B1-phase Al0.67Sc0.33N with Y occupying 12.5% of cation sites, zero stress, one Al26Sc16Y6N48 special quasirandom structure (SQS) | r2SCAN (remark: the same calculation in r2SCAN+rVV10 missed its lab check) | relative energy (wurtzite phase = 0) 175.5 meV per formula unit
B1-phase AlN with Sc occupying 25% of cation sites, zero stress, one Al36Sc12N48 special quasirandom structure (SQS) | LDA (remark: the same calculation in r2SCAN+rVV10 missed its lab check) | relative energy (wurtzite phase = 0) 53.4 meV per formula unit